DFT results

Compound  Symmetry  Case  Method  Remark  Result
aqueous cleavage of the Si-O bond of Si(OH)2(O⁻)-OSiH3 (a cluster model of SiO2 in an alkali) by water  -  +3 explicit H2O, pure H2O, associative  ωB97M-V/C-PCM//B3LYP-D4  this method missed its lab check  Gibbs free energy of the reactant complex relative to the separated reactants at 25 °C -30.1 kJ/mol; G_rel of the 1st TS (forming Si–O bond, 25 °C, zero at separated reactants) 19.3 kJ/mol; G(adduct intermediate) − G(separated reactants) at 25 °C -8.0 kJ/mol; free energy of the second transition state (Si–O bond breaking) relative to the isolated reactants at 25 °C 17.8 kJ/mol; Gibbs energy ΔG of the post-reactive complex relative to the reactants at infinite separation (25 °C) -31.7 kJ/mol
gas-phase dissociation HfCp2 → HfCp + Cp  -  -  r2SCAN-D4//ωB97X-D3(BJ)  not checked against measurements; a ground state's spin is unsure  D_0 4.65 eV
otherwise hydrogen-covered, 2×1-reconstructed (001) surface of silicon  -  reaction CH2CH(CH3)2* → H* + CH2C(CH3)2(g) (β-hydride elimination; the group's β H atom goes to the Si atom that bore the alkyl) at the two atoms of one dimer (Si-CH2CH(CH3)2 and Si-H), in-plane supercell area of 2.36 nm²  r2SCAN+rVV10  -  final-state H–Si bond length (new bond) 1.49 Å
gaseous Co(SiH3)(CO)3  -  name: tricarbonyl(silyl)cobalt  r2SCAN-D4//ωB97X-D3(BJ)  not checked against measurements; the double hybrid and the other functionals disagree  VIE 8.43 eV; adiabatic ionization energy 7.99 eV; EA_vert 1.20 eV; adiabatic electron affinity (AEA) 2.35 eV; anion vertical detachment energy 2.89 eV
TaN  P-62m  Cl trapped at a vacancy of N, Cl next to 5 Ta and 4 N, including the vacancy's formation, Cl taken from HCl with release of H2, removed N referred to the pure element  r2SCAN+rVV10 on rescaled r2SCAN geometries  not checked against measurements  energy of solution ΔE_sol (ZPE not included) 7.70 eV; ZPE-corrected solution energy (ZPE from r2SCAN) 7.73 eV
AlPt  P213, cubic  -  PBEsol + non-self-consistent spin-orbit coupling on rescaled r2SCAN geometries  -  DOS_bulk(EF) 0.167 states/(eV atom)
zircon-type O4SiZr  -  In_Zr center  r2SCAN with HSE06 band edges  a further charge may be stable; this method missed its lab check  highest stable defect charge state 0.00 e; lowest stable charge state -1 e
H2O* + O* → 2 OH* on the Ir(211) surface  -  -  optB88-vdW//rev-vdW-DF2  not checked against measurements  ΔrE for separately adsorbed species -0.45 eV
reaction Sc(N(CH3)2)3(g) + 3/2 [AlI3]2(g) + 3 H2(g) → Al3Sc(s) + 3 HCN(g) + 3 CH4(g) + 9 HI(g)  -  -  optB88-vdW//rev-vdW-DF2  this method missed its lab check, putting depositions too far uphill  electronic energy change of the reaction, ΔE 13.22 eV; free energy change of the reaction at 200 °C, 1 bar of each gas 5.79 eV; free energy change of the reaction at 300 °C, 1 bar of each gas 4.45 eV; free energy change of the reaction at 400 °C, 1 bar of each gas 3.13 eV
wurtzite AlN  P63mc  As on Al's site, charge +1, spin 1/2, about Cs symmetry, nucleus: Al with 4 N at 1.87 to 1.89 Å, 1.88 Å from the atom with the most spin, mean of 2 alike  HSE  this charge is never the stable one  ²⁷Al nuclear quadrupole coupling constant (NQCC) -2.88 MHz; η_EFG 0.58; Voronoi atomic spin population ρ 0.005 electrons; spin-up minus spin-down s occupation in the atom's PAW sphere -0.001 electrons; atomic d spin population ρd (PAW sphere) 0.002 electrons
the reaction CHNH2* → NH2* + CH* on Ni/Si-terminated NiSi(010) (axes b < a < c)  -  -  rev-vdW-DF2  -  breaking C-N bond distance at the TS 2.22 Å; imaginary frequency of the transition state (magnitude, rigid slab) 289 1/cm; Bader charge on the adsorbate in the transition state (net) -1.40 e; zero-point energy contribution to the forward activation barrier -0.13 eV
wurtzite AlN co-doped with Be (16.7% of cation sites) and Hf (16.7% of cation sites)  -  no applied stress, one quasirandom Al32Be8Hf8N48 supercell, single-domain homogeneous reversal by way of the h-BN-type structure  GGA-PBEsol  the same calculation in r2SCAN+rVV10 missed its lab check; real films switch at far lower fields  intrinsic coercive field from the maximum slope of the switching path, forward 15.5 MV/cm; intrinsic coercive field for backward switching, from the steepest slope of the energy path 15.0 MV/cm
gas-phase reaction WCl5 + Si(NH2)(OSiH3)3 → W(NH2)Cl4 + SiCl(OSiH3)3  -  second reactant: a molecular model of an amino group on oxide; surface modeled: silicon oxynitride  ωB97M-V//ωB97X-D3(BJ)  not checked against measurements; strong spin-orbit coupling is left out  enthalpy barrier at 298 K with respect to the free reactants on the doublet potential energy surface -8.3 kJ/mol
tetragonal HfO2  -  F_i center  r2SCAN with HSE06 band edges  a lower state may be missing; a charge may not be stable; the host's gap may be too narrow; the carriers probably lie mostly on the host's atoms  charge-state transition level (3+/+) referenced to the VBM 1.40 eV; charge-state transition level (3+/+) under the CBM 4.96 eV; charge-state transition level (+/-) referenced to the VBM 1.93 eV; charge-state transition level (+/-) under the CBM 4.43 eV
a shorted capacitor of polar (Pca21) Hf0.5Zr0.5O2 (001) between Mo(110) electrodes  -  8 cation planes thick, ordered alloy, bcc Mo strained to fit the film, abrupt single-domain model, polarization counted from cubic fluorite, with 1/6 O added for each outermost cation at its top interface, polarized toward the top interface  r2SCAN+rVV10  not checked against measurements  normal component of the electric field within the film (negative if directed against the polarisation) -0.6 MV/cm
gas-phase reaction MoH2Cp2 + B(OH)(OSiH3)2 → MoH(OB(OSiH3)2)Cp2 + H2  -  second reactant: a molecular model of boron's hydroxyl; surface modeled: silica  transition-state theory with Eckart tunneling on r2SCAN-D4//ωB97X-D3(BJ)  not checked against measurements  base-10 logarithm of the limiting high-pressure rate constant k∞ in cm³ molecule⁻¹ s⁻¹ at 100 °C -37.7; base-10 logarithm of the limiting high-pressure rate constant k∞ in cm³ molecule⁻¹ s⁻¹ at 200 °C -32.9; base-10 logarithm of the limiting high-pressure rate constant k∞ in cm³ molecule⁻¹ s⁻¹ at 300 °C -29.8; base-10 logarithm of the limiting high-pressure rate constant k∞ in cm³ molecule⁻¹ s⁻¹ at 400 °C -27.5
Al6Re  Cmcm, orthorhombic  Al–Re vacancy pair  r²SCAN  not checked against measurements; a lower path may exist; may depend on the cell's size; uses lower magnetic states in which it wasn't relaxed  migration volume along c -0.8 Å^3; effective attempt frequency from the Vineyard formula, c direction 73 THz; unstable-mode frequency (magnitude) at the saddle point for diffusion along [001] 2.3 THz
bare NiAl(110)  -  F atom (bonded to Mo; F-Mo 1.87 Å) of intact adsorbed MoF6, coverage 1.08 per nm²  r2SCAN on r2SCAN+rVV10 geometries  partly dissociated, with a bond stretched by over 18%  net Bader charge of the fluorine atom in the ground state -0.56 e; final-state Bader charge of F, including the core-hole charge 0.02 e; extra electrons in the adsorbate's Bader volumes with the core hole relative to the ground state (overestimate of charge transfer) 0.81
C  Fd-3m, cubic  (111)[-1-12] shear loading, all other σij = 0  GGA-PBEsol  not checked against measurements; the crystal gives way abruptly  engineering shear strain γm corresponding to the stress maximum 28 %
gaseous AsI2  -  name: arsenic diiodide  PBE0-D3(BJ)//ωB97X-D3(BJ)  not checked against measurements; a ground state's spin is unsure  adiabatic electron affinity (AEA) 1.98 eV
beta-N4Si3  P63/m, hexagonal  (P_Si + V_N) complex, charge -3, spin 1/2, on the N site with 3 Si at a mean 1.74 Å, about Cs symmetry, nucleus: Si with 4 N at 1.63 to 1.78 Å, 4.07 Å from the atom with the most spin  PBEsol on HSE06 geometries  its atoms moved far from the named sites  Voronoi atomic spin population ρ 0.015 electrons
electron-induced dipolar dissociation of gaseous TaOI into I⁻ and TaO⁺  -  -  ωB97M-V//ωB97X-D3(BJ)  not checked against measurements; a ground state's spin is unsure  thermodynamic threshold (T = 0 K) 7.89 eV
monoclinic P21/c ZrO2 co-doped with Lu (12.5%) and Nb (12.5%) on the cation sublattice  -  zero stress, one Zr24Lu4Nb4O64 special quasirandom structure (SQS)  r2SCAN+rVV10  -  CN_eff(O) 3.4; mean interatomic distance from O to its bonded neighbors 2.133 Å
Cu2O(100) with 5.6 bridging OH per nm² (a model of copper's native oxide), carrying the product of Mo(CO)6 → Mo(CO)5* + CO  -  reaction Mo(CO)5* + H2 → Mo(CO)5(H2) (which leaves the surface), 1.43 nm² slab cell, gas phase at 10 Pa  transition-state theory on HSE06-D3(BJ)//r2SCAN+rVV10  not checked against measurements; an upper limit  Arrhenius activation energy Ea with the adsorbed state as initial state, T = 250 °C 0.81 eV; log10[k(250 °C)/s⁻¹] for the adsorbed precursor state reacting 3.0; log10 of the backward rate constant (s⁻¹) at 250 °C 10.3; lg of the reactive collision probability at the surface at 250 °C -8.9
clean tantalum (110) surface  -  ordered monolayer of the carboxylic acid C19H38O2 (R-COOH → RCOO* + ½ H2, R = octadecyl), 1-molecule cell, 4.35 molecules/nm²  rev-vdW-DF2  this kind of calculation missed its lab check; such changes were mostly too negative; a carboxylate has bent over, and binds through its carbon too  coating-induced work function change -1.60 eV
an isolated pair of neutral Sc and Re atoms  -  lowest electronic state found, spin-unrestricted  scalar-relativistic MP2  unlike r2SCAN's  number of unpaired electrons (nα − nβ) at r = 1.6 Å 0.00; number of unpaired electrons (nα − nβ) at r = 2 Å 0.00
gaseous Sn(nBu)Cl2  -  name: butyldichlorotin  ωB97M-V without VV10//ωB97X-D3(BJ)  -  permanent dipole moment (PDM) 3.55 D
Ru  P63/mmc, hexagonal  substitutional W solute on the Ru site at the core of a basal-slip ⟨a⟩ edge dislocation, b = 1/3⟨11-20⟩, line direction ⟨1-100⟩, slip plane (0001), one defect per 9.3 Å of dislocation line  r2SCAN on PBEsol geometries  this method missed its lab check in other metals  binding energy to the dislocation (positive = attractive) 0.44 eV
ordered InAs0.25P0.75  P-43m, cubic  O_P center, ordered alloy  r2SCAN+rVV10  -  N_unpaired (q = +1) 0.0; N_unpaired (q = 0) 1; N_unpaired (q = -1) 0.0; local magnetic moment on the O atom in charge state 0, within its PAW sphere 0.02 μB
α-cristobalite SiO2(101) with 4.9 single silanols per nm²  -  C atom (in C6H19AlHfN3O2; bonded to 3 H and N; one of 6 alike) of the adsorbed product of the step Al-O-H* + Hf(NMe2)4 → Al-O-Hf(NMe2)3* + HNMe2 (earlier: AlMe3 monomer binds at O-H and loses Me as CH4, then H2O replaces the grafted group's Me with OH, releasing CH4 (twice)), coverage 0.61 per nm²  PBEsol ΔSCF on r2SCAN+rVV10 geometries  its lab check passed, but had no case like this; the product may have lower forms  C 1s BE (vs. E_vac of the adsorbate-free surface, one-point calibration to experiment) 290.83 eV
V_O in amorphous In-Ga-Zn-O (In:Ga:Zn = 2:1:1 at. ratio)  -  -  HISS  a learned potential made the glass; not checked against measurements; some of its traps are shallow in r2SCAN, and may ionise in a larger cell  σ[ε(+2/0)], site-to-site 0.38 eV; spread (1σ) of the +2/0 defect transition level over sites, once any downhill hop has occurred in each charge state 0.36 eV; SD over sites of the +2/0 charge transition level, without a site change between charge states 0.35 eV
AlH(CH3)2 adsorbed on Al-terminated θ-CuAl2(001)  -  -  RPBE//rev-vdW-DF2  the same calculation in rev-vdW-DF2 missed its lab check on binding energies  harmonic Gibbs free energy of adsorption at 10 Pa and 200 °C 0.33 eV; harmonic Gibbs free energy of adsorption at 10 Pa and 300 °C 0.59 eV; harmonic Gibbs free energy of adsorption at 10 Pa and 400 °C 0.84 eV